Compound & Symmetry & Case & Theory & Remark & Result & experiment \\
\hline
Li$_{4}$Fe$_{3}$CrO$_{8}$ & Pmma & - & r²SCAN+U & - & largest atomic magnetic moment 4.00 μ_B; J$_{s}$ 0.97 T; min(E$_{non}$-FM) − E$_{FM}$ -25 meV per magnetic atom & - \\
Cd7S6Cl2 & P-4m2 & - & G₀W₀@r²SCAN & - & computed E$_{g}$^QP (G₀W₀) 2.66 eV & - \\
TaN & I41md & - & DFT-r2SCAN & - & elastic shear modulus 270 GPa; elastic modulus 648 GPa & TaN (hexagonal): Young's modulus 590 GPa \\
La$_{2}$Sb$_{2}$O$_{7}$Cl$_{2}$ & C2/m & - & DFT-r2SCAN & - & density ρ 5.93 g/cc; E$_{coh}$ per atom 5.12 eV per atom & - \\
Zr$_{3}$SiO$_{8}$ & I$\bar{4}$2m & (112) surface plane & DFT-r2SCAN & - & surface energy σ 1.54 J/m^2 & - \\
Pb15PdS32 & I4 & - & DFT-HSE06 & - & E$_{f}$ -0.31 eV per atom & - \\
Ga$_{6}$Te$_{5}$Se & P$\bar{1}$ & - & r²SCAN+rVV10 & - & compression modulus 24 GPa & - \\
Hf3SiO8 & I-42m & - & an optimally tuned hybrid (PBE-based) & - & tuned SR EXX fraction 26.8 %; spatial spread of the Wannier orbital on which the hybrid functional is tuned 1.11 Å² & - \\
ordered Sn$_{0.125}$Ge$_{0.625}$Si$_{0.25}$ & I$\bar{4}$ & - & DFT-HSE06 & - & computed bandgap energy 0.77 eV & - \\
Cr$_{2}$WO$_{6}$ & P$\bar{3}$1m & - & DFT-r2SCAN & - & total magnetic moment per atom 0.00 μ_B/atom & - \\
Cs$_{7}$CuSn$_{8}$I$_{8}$O$_{48}$ & P3 & - & r²SCANh & - & atomic volume 18.4 Å³ per atom & - \\
Ti12Co13ZnAl33 & P4/mmm & - & DFT-r2SCAN & - & atomic volume 13.8 Å³ per atom & - \\
hexagonal close-packed aluminum & - & - & DFT-r2SCAN & - & elastic shear modulus 29 GPa; elastic modulus 78 GPa & Al (Fm-3m): shear modulus 26 GPa (bulk), Young's modulus 70 GPa (thin rod) \\
Hf$_{3}$Ru$_{4}$Bi & Im$\bar{3}$m & (110) surface plane & RPBE & on the HfRu side of (110), next to Hf and Ru & E$_{a}$(N$_{2}$(g) dissociative adsorption, RPBE) 0.11 eV; activation barrier E$_{a}$ for N$_{2}$(ads) dissociation calculated with the RPBE functional 1.01 eV; DFT-RPBE transition state energy for dissociative chemisorption of N$_{2}$ 0.11 eV; RPBE energy of N$_{2}$ fragments coadsorbed on neighboring sites -1.56 eV & - \\
BaAc4NiS4 & Pmmn & - & DFT-r2SCAN & - & density ρ 7.10 g/cc; DOS at E$_{F}$ 0.49 per eV per atom & - \\
W$_{3}$Mo$_{3}$Re$_{2}$Si$_{16}$ & Pmmm & interstitial H atom & DFT-r2SCAN & - & binding energy of a single interstitial H atom -1.91 eV; ΔV on adding one H atom 3.8 Å³; total magnetic moment of the cell with one extra H atom relative to the pristine cell 0.00 μ_B & - \\
Li$_{3}$ThSnAs$_{3}$ & R$\bar{3}$m & - & HSEsol & - & computed bandgap energy 0.00 eV & - \\
CaAuAlF$_{10}$ & P3 & - & r²SCAN+rVV10 & - & E$_{f}$ -2.57 eV per atom & - \\
LiLaMo$_{6}$Se$_{6}$S$_{2}$ & P1 & - & DFT-r2SCAN & - & electronic dielectric permittivity ε$_{el}$ (r2SCAN meta-GGA) 12.75 & - \\
K$_{3}$Ir$_{2}$H$_{9}$ & R$\bar{3}$c & (01$\bar{1}$2) surface plane & DFT-r2SCAN & - & depth of the valence band maximum below the vacuum level in semilocal DFT 4.15 eV; χ (semilocal DFT) 1.38 eV & - \\
Y$_{3}$Hf$_{2}$N$_{5}$ & C2/m & - & DFT-r2SCAN & - & atomic volume 13.2 Å³ per atom & - \\
CuIn17Sb6S36 & Pm & - & HSEsol & - & computed fundamental gap including spin–orbit effects 0.79 eV; density ρ 4.75 g/cc; formation energy with respect to competing phases 65 meV per atom & - \\
Fe$_{3}$Al$_{13}$ & R3c & (21$\bar{3}$1) surface plane, no spin & DFT-r2SCAN & - & surface energy σ 1.48 J/m^2 & - \\
AlNb$_{4}$N$_{5}$ & P6$_{3}$/mmc & neutral Al vacancy, Al-rich & DFT-r2SCAN & - & E$_{f}$ 3.57 eV & - \\
Hf$_{9}$Si$_{8}$N$_{16}$ & P$\bar{6}$2m & (0001) surface plane & DFT-r2SCAN & - & ΔE$_{ads}$ of undissociated H$_{2}$O at the r²SCAN level -0.15 eV & - \\
CuSc$_{3}$SiS$_{7}$ & P6$_{3}$ & - & derived from HSE06, and from the study of doping limits (r²SCAN, against HSE06's band edges) & - & energy difference between the n-type and p-type doping limits 0.91 eV & - \\
AuIn$_{3}$P$_{2}$Te$_{2}$ & P$\bar{4}$m2 & - & r²SCAN+rVV10 & - & E$_{f}$ -0.27 eV per atom & - \\
BeAlVO$_{4}$ & P4$_{1}$22 & - & DFT-r2SCAN & - & density ρ 4.17 g/cc; formation energy with respect to competing phases 83 meV per atom; E$_{coh}$ per atom 6.25 eV per atom & - \\
Ga2Se5 & C2/m & - & r²SCAN+rVV10 & - & elastic shear modulus 16 GPa; elastic modulus 39 GPa & - \\
Ba$_{2}$LaTh$_{2}$Sb$_{3}$S$_{2}$ & I4/mmm & - & r²SCAN+rVV10 & - & atomic volume 32.4 Å³ per atom & - \\
CaBi$_{4}$Si$_{3}$O$_{13}$ & P6$_{3}$ & (10$\bar{1}$0) surface plane & DFT-r2SCAN & - & surface energy σ 0.79 J/m^2 & - \\
TiGe$_{23}$N$_{32}$ & C2/m & (22$\bar{1}$) surface plane & DFT-r2SCAN & - & surface energy σ 1.88 J/m^2 & - \\